Calculated properties

r²SCAN run on O-vacancy defect near the interface of an amorphous HfO₂ film on amorphous SiO₂ (model #2), 1.2 Å into the amorphous SiO2 from interface 1, total charge 0, reaction: Si-Si + HF → Si-F + H-Si (remark: one path at one site in one model; an end point may not be fully relaxed; may include a change elsewhere in the stack; the products have a lower arrangement; not checked against measurements) finished: energy of the final state relative to the neutral site alone and HF in the gas = -0.81 eV